{"formula": "CuSe4Ta4Te4", "sg": "I-4m2, No. 119", "case": "neutral Cu self-interstitial, 26-atom cell, from the pure elements", "xc": "BEEF-vdW", "remark": "doubtful: it includes the strain energy of another functional's geometry", "E_form [eV]": 0.51}
{"formula": "LuPd2Si2", "sg": "I4/mmm, No. 139", "case": "neutral vacant Pd site, 25-atom cell, from the pure elements", "xc": "DFT-r2SCAN", "E_form [eV]": 1.89}
{"formula": "TiTa3Nb2C3", "sg": "P3m1", "case": "neutral C vacancy (site 3 of 3), 36-atom cell, from the pure elements", "xc": "optB88-vdW", "remark": "doubtful: it includes the strain energy of another functional's geometry", "E_form [eV]": 2.70}
{"formula": "SnGe", "sg": "P-4m2", "case": "neutral Ge vacancy (next to 4 Sn), 32-atom cell, Ge-rich", "xc": "DFT-HSE06", "remark": "doubtful: it includes the strain energy of another functional's geometry", "E_form [eV]": 1.66}
{"formula": "CoRu4Ta2Ti3", "sg": "P4mm, No. 99", "case": "neutral Ti antisite on the Ta site (site 1 of 2), 40-atom cell, from the pure elements", "xc": "PET-OMat-S (machine-learned potential)", "E_form [eV]": -0.89}
{"formula": "InTe", "sg": "C2/m", "case": "neutral Te vacancy (site 2 of 3), 36-atom cell, In-rich", "xc": "MACE-MPA-0+D3(BJ) (machine-learned potential)", "E_form [eV]": 1.23}
{"formula": "AlGa4InP6", "sg": "Pmm2, No. 25", "case": "neutral vacant Ga site (site 2 of 4), 24-atom cell, from the pure elements", "xc": "PET-OMAD-S (machine-learned potential)", "E_form [eV]": 4.22}
{"formula": "Al3As2In3P4", "sg": "P3m1, No. 156", "case": "neutral vacant P site (site 3 of 4), 36-atom cell, from the pure elements", "xc": "SevenNet-l3i5 (machine-learned potential)", "E_form [eV]": 2.92}
{"formula": "Hf2MoS8Sn", "sg": "C2/m, No. 12", "case": "neutral vacant S site (next to 2 Hf and 1 Sn), 24-atom cell, from the pure elements", "xc": "PET-OMat-S (machine-learned potential)", "E_form [eV]": 1.54}
{"formula": "Hf4Nb2Al3C3", "sg": "C2/c", "case": "neutral H interstitial, 24-atom cell, from the pure elements", "xc": "DFT-HSE06", "remark": "doubtful: it includes the strain energy of another functional's geometry", "E_form [eV]": -0.50}
{"formula": "Bi2S3 (bismuth sulfide)", "sg": "P-1, No. 2", "case": "neutral vacant Bi site (site 1 of 3), 30-atom cell, Bi-rich", "xc": "DFT-r2SCAN", "E_form [eV]": 2.89}
{"formula": "BaO8P2Th", "sg": "C2/c, No. 15", "case": "neutral Th antisite on the Ba site, 48-atom cell, from the pure elements", "xc": "optB86b-vdW", "remark": "doubtful: it includes the strain energy of another functional's geometry", "E_form [eV]": 5.40}
{"formula": "P (phosphorus)", "sg": "Amm2, No. 38", "case": "neutral H interstitial, 24-atom cell, from the pure elements", "xc": "SG4", "remark": "doubtful: it includes the strain energy of another functional's geometry", "E_form [eV]": 0.46}
{"formula": "F2O6P2Zr", "case": "neutral vacant O site in a sheet, 33-atom cell, from the pure elements", "xc": "SevenNet-l3i5 (machine-learned potential)", "E_form [eV]": 4.49}
{"formula": "AlGa4InSb6", "sg": "Pm, No. 6", "case": "neutral Sb antisite on the Ga site (site 2 of 4), 24-atom cell, from the pure elements", "xc": "DFT-HSE06", "remark": "doubtful: it includes the strain energy of another functional's geometry", "E_form [eV]": 2.09}
{"formula": "CrMnNb2", "sg": "P4/mmm, No. 123", "case": "neutral Cr antisite on the Nb site, 32-atom cell, from the pure elements", "xc": "r2SCAN+rVV10", "E_form [eV]": 1.00}
{"formula": "In3Ga2P5", "sg": "C2", "case": "neutral In vacancy (site 2 of 2), 30-atom cell, from the pure elements", "xc": "MACE-MPA-0 (machine-learned potential)", "E_form [eV]": 2.44}
{"formula": "AlAs7Ga7Sb", "sg": "R3m, No. 160", "case": "neutral vacant Ga site (site 7 of 7), 48-atom cell, from the pure elements", "xc": "r2SCAN+rVV10", "remark": "doubtful: it includes the strain energy of another functional's geometry", "E_form [eV]": 3.58}
{"formula": "Be12W", "sg": "I4/mmm, No. 139", "case": "neutral vacant Be site (10-fold site), 52-atom cell, Be-rich", "xc": "DFT-HSE06", "remark": "doubtful: it includes the strain energy of another functional's geometry", "E_form [eV]": 1.60}
{"formula": "LaY3As4", "sg": "Cmmm", "case": "neutral La interstitial, 32-atom cell, from the pure elements", "xc": "DFT-HSE06", "remark": "doubtful: it includes the strain energy of another functional's geometry", "E_form [eV]": 3.50}
{"formula": "Mg14SnY", "sg": "Amm2, No. 38", "case": "neutral C interstitial, 32-atom cell, from the pure elements", "xc": "rSCAN", "remark": "doubtful: it includes the strain energy of another functional's geometry", "E_form [eV]": 0.12}
{"formula": "As4Ni3PdSr2", "sg": "P-4m2, No. 115", "case": "neutral vacant Ni site (4-fold site), 30-atom cell, from the pure elements", "xc": "BEEF-vdW", "remark": "doubtful: it includes the strain energy of another functional's geometry", "E_form [eV]": 0.39}
{"formula": "B2C2Y", "sg": "P4/mbm, No. 127", "case": "neutral vacant Y site, 40-atom cell, from the pure elements", "xc": "DFT-PBEsol", "E_form [eV]": 3.76}
{"formula": "Ru2NiCu", "sg": "P4/mmm", "case": "neutral Cu-on-Ru antisite, 36-atom cell, from the pure elements", "xc": "optB88-vdW", "remark": "doubtful: it includes the strain energy of another functional's geometry", "E_form [eV]": -0.49}
{"formula": "Cu2RhZn5", "sg": "C2/m, No. 12", "case": "neutral Zn antisite on the Rh site, 32-atom cell, from the pure elements", "xc": "DFT-HSE06", "remark": "doubtful: it includes the strain energy of another functional's geometry", "E_form [eV]": 2.04}
{"formula": "AlAs2In2Sb", "sg": "P1, No. 1", "case": "neutral vacant In site (site 2 of 4), 24-atom cell, from the pure elements", "xc": "DFT-r2SCAN", "remark": "doubtful", "E_form [eV]": 2.73}
{"formula": "ordered Ga0.8Al0.2As", "sg": "Cm, No. 8", "case": "neutral As antisite on the Ga site (site 4 of 4), 30-atom cell, from the pure elements", "xc": "DFT-PBEsol", "E_form [eV]": 2.02}
{"formula": "RbTaSBr4", "sg": "C2", "case": "neutral Br-on-S antisite, 28-atom cell, from the pure elements", "xc": "DFT-r2SCAN", "remark": "doubtful: it includes the strain energy of another functional's geometry", "E_form [eV]": 0.18}
{"formula": "Ag3Mg4Sn", "sg": "R-3m, No. 166", "case": "neutral Ag antisite on the Mg site (next to 7 Ag, 6 Mg and 1 Sn), 32-atom cell, from the pure elements", "xc": "DFT-PBEsol", "E_form [eV]": 0.36}
{"formula": "Li3Nb4O12Sr", "sg": "Im-3, No. 204", "case": "neutral Sr antisite on the Li site, 40-atom cell, from the pure elements", "xc": "r2SCAN+rVV10", "E_form [eV]": -0.64}
{"formula": "MgTa3Fe8", "sg": "P3m1", "case": "neutral Ta vacancy (next to 12 Fe, 1 Mg and 3 Ta), 36-atom cell, from the pure elements", "xc": "DFT-PBEsol", "remark": "doubtful: the cells may be in different spin or electronic states, so their differences needn't come from the stated change", "E_form [eV]": 3.52}
{"formula": "HfMoPdTi", "sg": "P4mm, No. 99", "case": "neutral Hf antisite on the Pd site, 32-atom cell, from the pure elements", "xc": "MS-PBEl", "remark": "doubtful: it includes the strain energy of another functional's geometry", "E_form [eV]": 2.17}